Task: estimate the SevenNet-l3i5 (machine-learned potential) result for SnGe3Si8 (P3m1).
Answer: elastic tensor component C44 34.99 GPa

Q: What does PBEsol give for ferroelectric LiTaO3 (R3c)?
A: The elastic tensor component C44 is 92.37 GPa, the Hill-averaged Poisson ratio is 0.219, the v_L (polycrystal) is 5.748 km s⁻¹, the transverse elastic wave velocity in the polycrystal is 3.449 km s⁻¹ and the θ_D^el is 518.7 K.
Experimentally, LiTaO3 (R3c) has a C44 of 96.8 GPa (single crystal, 298 K), a Poisson's ratio of 0.207 (trigonal, 298 K, Hill average of single-crystal elastic constants), a longitudinal speed of sound of 6.19 km/s (acoustic velocity for backward Brillouin scattering), a transverse speed of sound of 3.514 km/s (trigonal, 298 K, Hill average of measured adiabatic single-crystal elastic constants) and a Debye temperature of 504 K (single crystal, from elastic constants, tantalum-rich crystal, from measured elastic constants).

Q: What does PET-MAD-S 1.6 (machine-learned potential) give for Pb3MgSe4 (R-3m)?
A: The elastic tensor component C44 is 35.47 GPa, the Hill-averaged Poisson ratio is 0.296, the v_L (polycrystal) is 3.379 km s⁻¹, the transverse elastic wave velocity in the polycrystal is 1.818 km s⁻¹ and the θ_D^el is 200.9 K.

Q: What does MACE-MPA-0 (machine-learned potential) give for Hf3Co3GeSi2 (P-6)?
A: The elastic tensor component C44 is 135.8 GPa, the Hill-averaged Poisson ratio is 0.288, the v_L (polycrystal) is 5.444 km s⁻¹, the transverse elastic wave velocity in the polycrystal is 2.969 km s⁻¹ and the θ_D^el is 401.7 K.

Q: What does PET-OMAD-S (machine-learned potential) give for wurtzite AlAs (P63mc)?
A: The elastic tensor component C44 is 29.52 GPa, the Hill-averaged Poisson ratio is 0.285, the Vickers hardness H_V from an empirical formula is 5.331 GPa, the v_L (polycrystal) is 5.636 km s⁻¹, the transverse elastic wave velocity in the polycrystal is 3.091 km s⁻¹ and the θ_D^el is 361.3 K.
Measurements on AlAs (F-43m) find a Poisson's ratio of 0.27 and a longitudinal speed of sound of 5.7 km/s (approximate, derived from GaAs/AlAs superlattice line frequencies with elastic model, along growth axis, Raman folded acoustic phonons). Measurements on AlAs (sphalerite, F-43m) find a Debye temperature of 400 K. Measurements on AlAs (zincblende, F-43m) find a Knoop hardness of 505 kgf/mm² (300 K).

Task: estimate the PET-MAD-S 1.6 (machine-learned potential) result for InNaF4 (R-3m).
Answer: elastic tensor component C44 35.57 GPa, Hill-averaged Poisson ratio 0.318, v_L (polycrystal) 4.798 km s⁻¹, transverse elastic wave velocity in the polycrystal 2.477 km s⁻¹ and θ_D^el 354.0 K

Q: What does MACE-MPA-0 (machine-learned potential) give for PdCuIn4 (I422)?
A: The elastic tensor component C44 is 17.04 GPa.

Task: estimate the GFN1-xTB (tight binding) result for GaIn4P4As (R3m).
Answer: elastic tensor component C44 20.69 GPa, Hill-averaged Poisson ratio 0.336, Vickers hardness H_V from an empirical formula 3.654 GPa, v_L (polycrystal) 4.575 km s⁻¹, transverse elastic wave velocity in the polycrystal 2.273 km s⁻¹ and θ_D^el 257.0 K

Q: What does PBE give for Ga2ZnPt (P-3m1)?
A: The elastic tensor component C44 is 34.88 GPa.

Q: What does SevenNet-l3i5 (machine-learned potential) give for Ag2NaAsS4 (I-42m)?
A: The elastic tensor component C44 is 13.46 GPa.

Task: estimate the MACE-MPA-0 (machine-learned potential) result for CoNi2Cu2 (R3m).
Answer: elastic tensor component C44 63.45 GPa, Hill-averaged Poisson ratio 0.303, v_L (polycrystal) 5.506 km s⁻¹, transverse elastic wave velocity in the polycrystal 2.928 km s⁻¹ and θ_D^el 434.1 K

Task: estimate the SevenNet-l3i5 (machine-learned potential) result for Ga2Zn2Ca (P4/nmm).
Answer: elastic tensor component C44 13.46 GPa